PET-OMAD-S (machine-learned potential) gives intermetallic NbTaAl6 (C2/m) a lowest zone-centre optic mode frequency (negative when imaginary) of 124.6 cm-1.
DFT (PBEsol) gives KNaOsO4 (I-4) a lowest zone-centre optic mode frequency (negative when imaginary) of 98.76 cm-1, a relative permittivity εr (electronic contribution, averaged over directions) of 2.676 and a mean long-wavelength refractive index of 1.636.